Relaxed structures from a DFT study of an ordered alloy with Te on 1 of 16 Ru sites in Ru (P63/mmc); neutral Ru15Te cell of symmetry P-6m2, in tension along [0001]

They can include metastable forms, forms that only their symmetry keeps from distorting, and reference structures, such as a clean host or a free molecule. Many lattices were held, and may come from another functional.

The crystal with its guest (Ru15Te), relaxed in r2SCAN with the lattice free:
{"group": "P-6m2", "cell": {"a": 5.449, "c": 8.633}, "sites": [["Ru", "1f", "2/3", "1/3", 0.5], ["Ru", "2h", "1/3", "2/3", 0.2532], ["Ru", "3j", 0.1696, 0.3392, 0], ["Ru", "3k", 0.1702, 0.3403, 0.5], ["Ru", "6n", 0.3278, 0.1639, 0.2578], ["Te", "1e", "2/3", "1/3", 0]]}

The crystal with its guest (Ru15Te), relaxed in r2SCAN with its tensile strain held at 1% and its other strains free:
{"group": "P-6m2", "cell": {"a": 5.436, "c": 8.719}, "sites": [["Ru", "1f", "2/3", "1/3", 0.5], ["Ru", "2h", "1/3", "2/3", 0.2535], ["Ru", "3j", 0.1695, 0.339, 0], ["Ru", "3k", 0.17, 0.34, 0.5], ["Ru", "6n", 0.3277, 0.1638, 0.2584], ["Te", "1e", "2/3", "1/3", 0]]}

The crystal with its guest (Ru15Te), relaxed in r2SCAN with its tensile strain held at 2.5% and its other strains free:
{"group": "P-6m2", "cell": {"a": 5.418, "c": 8.849}, "sites": [["Ru", "1b", 0, 0, 0.5], ["Ru", "2i", "2/3", "1/3", 0.2539], ["Ru", "3j", 0.5026, 0.0052, 0], ["Ru", "3k", 0.503, 0.0061, 0.5], ["Ru", "6n", 0.1695, 0.3391, 0.2596], ["Te", "1a", 0, 0, 0]]}

The crystal with its guest (Ru15Te), relaxed in r2SCAN with its tensile strain held at 5% and its other strains free:
{"group": "P-6m2", "cell": {"a": 5.393, "c": 9.064}, "sites": [["Ru", "1b", 0, 0, 0.5], ["Ru", "2i", "2/3", "1/3", 0.2545], ["Ru", "3j", 0.5022, 0.0043, 0], ["Ru", "3k", 0.5025, 0.0049, 0.5], ["Ru", "6n", 0.1695, 0.3389, 0.262], ["Te", "1a", 0, 0, 0]]}

The crystal with its guest (Ru15Te), relaxed in r2SCAN with its tensile strain held at 7.5% and its other strains free:
{"group": "P-6m2", "cell": {"a": 5.37, "c": 9.28}, "sites": [["Ru", "1f", "2/3", "1/3", 0.5], ["Ru", "2h", "1/3", "2/3", 0.2547], ["Ru", "3j", 0.1684, 0.3369, 0], ["Ru", "3k", 0.169, 0.338, 0.5], ["Ru", "6n", 0.3281, 0.1641, 0.2651], ["Te", "1e", "2/3", "1/3", 0]]}

The crystal with its guest (Ru15Te), relaxed in r2SCAN with its tensile strain held at 10% and its other strains free:
{"group": "P-6m2", "cell": {"a": 5.352, "c": 9.496}, "sites": [["Ru", "1f", "2/3", "1/3", 0.5], ["Ru", "2h", "1/3", "2/3", 0.2539], ["Ru", "3j", 0.1682, 0.3365, 0], ["Ru", "3k", 0.1698, 0.3395, 0.5], ["Ru", "6n", 0.3283, 0.1642, 0.2698], ["Te", "1e", "2/3", "1/3", 0]]}

The crystal with its guest (Ru15Te), relaxed in r2SCAN with its tensile strain held at 12.5% and its other strains free:
{"group": "P-6m2", "cell": {"a": 5.326, "c": 9.712}, "sites": [["Ru", "1b", 0, 0, 0.5], ["Ru", "2i", "2/3", "1/3", 0.2383], ["Ru", "3j", 0.5007, 0.0015, 0], ["Ru", "3k", 0.5039, 0.0077, 0.5], ["Ru", "6n", 0.169, 0.3381, 0.2757], ["Te", "1a", 0, 0, 0]]}

The crystal with its guest (Ru15Te), relaxed in r2SCAN with its tensile strain held at 15% and its other strains free:
{"group": "P-6m2", "cell": {"a": 5.302, "c": 9.928}, "sites": [["Ru", "1b", 0, 0, 0.5], ["Ru", "2i", "2/3", "1/3", 0.228], ["Ru", "3j", 0.5001, 0.0002, 0], ["Ru", "3k", 0.5054, 0.0108, 0.5], ["Ru", "6n", 0.1678, 0.3356, 0.2813], ["Te", "1a", 0, 0, 0]]}

The crystal with its guest (Ru15Te), relaxed in r2SCAN with its tensile strain held at 8.75% and its other strains free:
{"group": "P-6m2", "cell": {"a": 5.36, "c": 9.388}, "sites": [["Ru", "1b", 0, 0, 0.5], ["Ru", "2i", "2/3", "1/3", 0.2542], ["Ru", "3j", 0.5017, 0.0033, 0], ["Ru", "3k", 0.5027, 0.0054, 0.5], ["Ru", "6n", 0.1693, 0.3385, 0.2675], ["Te", "1a", 0, 0, 0]]}

The crystal with its guest (Ru15Te), relaxed in r2SCAN with its tensile strain held at 11.15% and its other strains free:
{"group": "P-6m2", "cell": {"a": 5.341, "c": 9.595}, "sites": [["Ru", "1b", 0, 0, 0.5], ["Ru", "2i", "2/3", "1/3", 0.2501], ["Ru", "3j", 0.5012, 0.0025, 0], ["Ru", "3k", 0.503, 0.006, 0.5], ["Ru", "6n", 0.1693, 0.3385, 0.2723], ["Te", "1a", 0, 0, 0]]}

The crystal with its guest (Ru15Te), relaxed in PBEsol with the lattice free:
{"group": "P-6m2", "cell": {"a": 5.424, "c": 8.603}, "sites": [["Ru", "1b", 0, 0, 0.5], ["Ru", "2i", "2/3", "1/3", 0.2529], ["Ru", "3j", 0.5027, 0.0054, 0], ["Ru", "3k", 0.5033, 0.0065, 0.5], ["Ru", "6n", 0.1695, 0.3389, 0.2576], ["Te", "1a", 0, 0, 0]]}

The crystal with its guest (Ru15Te), relaxed in PBEsol with its tensile strain held at 1% and its other strains free:
{"group": "P-6m2", "cell": {"a": 5.411, "c": 8.689}, "sites": [["Ru", "1b", 0, 0, 0.5], ["Ru", "2i", "2/3", "1/3", 0.2531], ["Ru", "3j", 0.5026, 0.0052, 0], ["Ru", "3k", 0.5031, 0.0062, 0.5], ["Ru", "6n", 0.1695, 0.3389, 0.2582], ["Te", "1a", 0, 0, 0]]}

The crystal with its guest (Ru15Te), relaxed in PBEsol with its tensile strain held at 2.5% and its other strains free:
{"group": "P-6m2", "cell": {"a": 5.393, "c": 8.818}, "sites": [["Ru", "1b", 0, 0, 0.5], ["Ru", "2i", "2/3", "1/3", 0.2535], ["Ru", "3j", 0.5024, 0.0047, 0], ["Ru", "3k", 0.5028, 0.0056, 0.5], ["Ru", "6n", 0.1695, 0.3389, 0.2593], ["Te", "1a", 0, 0, 0]]}

The crystal with its guest (Ru15Te), relaxed in PBEsol with its tensile strain held at 5% and its other strains free:
{"group": "P-6m2", "cell": {"a": 5.367, "c": 9.033}, "sites": [["Ru", "1f", "2/3", "1/3", 0.5], ["Ru", "2h", "1/3", "2/3", 0.2539], ["Ru", "3j", 0.1686, 0.3373, 0], ["Ru", "3k", 0.169, 0.3381, 0.5], ["Ru", "6n", 0.3279, 0.164, 0.2616], ["Te", "1e", "2/3", "1/3", 0]]}

The crystal with its guest (Ru15Te), relaxed in PBEsol with its tensile strain held at 7.5% and its other strains free:
{"group": "P-6m2", "cell": {"a": 5.346, "c": 9.248}, "sites": [["Ru", "1f", "2/3", "1/3", 0.5], ["Ru", "2h", "1/3", "2/3", 0.254], ["Ru", "3j", 0.1683, 0.3366, 0], ["Ru", "3k", 0.169, 0.3379, 0.5], ["Ru", "6n", 0.3283, 0.1641, 0.2645], ["Te", "1e", "2/3", "1/3", 0]]}

The crystal with its guest (Ru15Te), relaxed in PBEsol with its tensile strain held at 10% and its other strains free:
{"group": "P-6m2", "cell": {"a": 5.326, "c": 9.464}, "sites": [["Ru", "1b", 0, 0, 0.5], ["Ru", "2i", "2/3", "1/3", 0.2533], ["Ru", "3j", 0.5013, 0.0027, 0], ["Ru", "3k", 0.5025, 0.0049, 0.5], ["Ru", "6n", 0.1691, 0.3383, 0.2687], ["Te", "1a", 0, 0, 0]]}

The crystal with its guest (Ru15Te), relaxed in PBEsol with its tensile strain held at 11.25% and its other strains free:
{"group": "P-6m2", "cell": {"a": 5.315, "c": 9.571}, "sites": [["Ru", "1b", 0, 0, 0.5], ["Ru", "2i", "2/3", "1/3", 0.2483], ["Ru", "3j", 0.5011, 0.0022, 0], ["Ru", "3k", 0.5027, 0.0054, 0.5], ["Ru", "6n", 0.1691, 0.3383, 0.2712], ["Te", "1a", 0, 0, 0]]}

The crystal with its guest (Ru15Te), relaxed in PBEsol with its tensile strain held at 15% and its other strains free:
{"group": "P-6m2", "cell": {"a": 5.279, "c": 9.894}, "sites": [["Ru", "1b", 0, 0, 0.5], ["Ru", "2i", "2/3", "1/3", 0.2304], ["Ru", "3j", 0.5002, 0.0004, 0], ["Ru", "3k", 0.5043, 0.0086, 0.5], ["Ru", "6n", 0.1683, 0.3365, 0.2792], ["Te", "1a", 0, 0, 0]]}

The crystal with its guest (Ru15Te), relaxed in PBEsol with its tensile strain held at 13.75% and its other strains free:
{"group": "P-6m2", "cell": {"a": 5.29, "c": 9.786}, "sites": [["Ru", "1b", 0, 0, 0.5], ["Ru", "2i", "2/3", "1/3", 0.2359], ["Ru", "3j", 0.5005, 0.001, 0], ["Ru", "3k", 0.5035, 0.007, 0.5], ["Ru", "6n", 0.1688, 0.3375, 0.2763], ["Te", "1a", 0, 0, 0]]}

The crystal with its guest (Ru15Te), relaxed in PBEsol with its tensile strain held at 12.5% and its other strains free:
{"group": "P-6m2", "cell": {"a": 5.304, "c": 9.679}, "sites": [["Ru", "1b", 0, 0, 0.5], ["Ru", "2i", "2/3", "1/3", 0.2433], ["Ru", "3j", 0.5008, 0.0016, 0], ["Ru", "3k", 0.503, 0.0061, 0.5], ["Ru", "6n", 0.169, 0.338, 0.274], ["Te", "1a", 0, 0, 0]]}

The crystal with its guest (Ru15Te), relaxed in RPBE with the lattice free:
{"group": "P-6m2", "cell": {"a": 5.512, "c": 8.738}, "sites": [["Ru", "1f", "2/3", "1/3", 0.5], ["Ru", "2h", "1/3", "2/3", 0.2531], ["Ru", "3j", 0.1695, 0.3391, 0], ["Ru", "3k", 0.17, 0.34, 0.5], ["Ru", "6n", 0.3276, 0.1638, 0.2579], ["Te", "1e", "2/3", "1/3", 0]]}

The crystal with its guest (Ru15Te), relaxed in RPBE with its tensile strain held at 1% and its other strains free:
{"group": "P-6m2", "cell": {"a": 5.499, "c": 8.825}, "sites": [["Ru", "1f", "2/3", "1/3", 0.5], ["Ru", "2h", "1/3", "2/3", 0.2533], ["Ru", "3j", 0.1694, 0.3388, 0], ["Ru", "3k", 0.1699, 0.3397, 0.5], ["Ru", "6n", 0.3275, 0.1637, 0.2586], ["Te", "1e", "2/3", "1/3", 0]]}

The crystal with its guest (Ru15Te), relaxed in RPBE with its tensile strain held at 2.5% and its other strains free:
{"group": "P-6m2", "cell": {"a": 5.481, "c": 8.957}, "sites": [["Ru", "1f", "2/3", "1/3", 0.5], ["Ru", "2h", "1/3", "2/3", 0.2537], ["Ru", "3j", 0.1691, 0.3383, 0], ["Ru", "3k", 0.1695, 0.3391, 0.5], ["Ru", "6n", 0.3274, 0.1637, 0.2598], ["Te", "1e", "2/3", "1/3", 0]]}

The crystal with its guest (Ru15Te), relaxed in RPBE with its tensile strain held at 5% and its other strains free:
{"group": "P-6m2", "cell": {"a": 5.456, "c": 9.175}, "sites": [["Ru", "1f", "2/3", "1/3", 0.5], ["Ru", "2h", "1/3", "2/3", 0.2543], ["Ru", "3j", 0.1687, 0.3375, 0], ["Ru", "3k", 0.1691, 0.3382, 0.5], ["Ru", "6n", 0.3275, 0.1638, 0.262], ["Te", "1e", "2/3", "1/3", 0]]}

The crystal with its guest (Ru15Te), relaxed in RPBE with its tensile strain held at 7.5% and its other strains free:
{"group": "P-6m2", "cell": {"a": 5.434, "c": 9.393}, "sites": [["Ru", "1f", "2/3", "1/3", 0.5], ["Ru", "2h", "1/3", "2/3", 0.2546], ["Ru", "3j", 0.1683, 0.3366, 0], ["Ru", "3k", 0.169, 0.3379, 0.5], ["Ru", "6n", 0.3278, 0.1639, 0.2654], ["Te", "1e", "2/3", "1/3", 0]]}

The crystal with its guest (Ru15Te), relaxed in RPBE with its tensile strain held at 10% and its other strains free:
{"group": "P-6m2", "cell": {"a": 5.416, "c": 9.612}, "sites": [["Ru", "1f", "2/3", "1/3", 0.5], ["Ru", "2h", "1/3", "2/3", 0.254], ["Ru", "3j", 0.1681, 0.3363, 0], ["Ru", "3k", 0.1697, 0.3395, 0.5], ["Ru", "6n", 0.328, 0.164, 0.2702], ["Te", "1e", "2/3", "1/3", 0]]}

The crystal with its guest (Ru15Te), relaxed in RPBE with its tensile strain held at 12.5% and its other strains free:
{"group": "P-6m2", "cell": {"a": 5.392, "c": 9.83}, "sites": [["Ru", "1f", "2/3", "1/3", 0.5], ["Ru", "2h", "1/3", "2/3", 0.241], ["Ru", "3j", 0.1675, 0.335, 0], ["Ru", "3k", 0.1702, 0.3403, 0.5], ["Ru", "6n", 0.3282, 0.1641, 0.2754], ["Te", "1e", "2/3", "1/3", 0]]}

The crystal with its guest (Ru15Te), relaxed in RPBE with its tensile strain held at 15% and its other strains free:
{"group": "P-6m2", "cell": {"a": 5.37, "c": 10.049}, "sites": [["Ru", "1f", "2/3", "1/3", 0.5], ["Ru", "2h", "1/3", "2/3", 0.2295], ["Ru", "3j", 0.1669, 0.3338, 0], ["Ru", "3k", 0.1717, 0.3434, 0.5], ["Ru", "6n", 0.3301, 0.1651, 0.2809], ["Te", "1e", "2/3", "1/3", 0]]}

The crystal with its guest (Ru15Te), relaxed in RPBE with its tensile strain held at 11.25% and its other strains free:
{"group": "P-6m2", "cell": {"a": 5.405, "c": 9.721}, "sites": [["Ru", "1f", "2/3", "1/3", 0.5], ["Ru", "2h", "1/3", "2/3", 0.2501], ["Ru", "3j", 0.1678, 0.3357, 0], ["Ru", "3k", 0.1697, 0.3394, 0.5], ["Ru", "6n", 0.3279, 0.164, 0.2726], ["Te", "1e", "2/3", "1/3", 0]]}
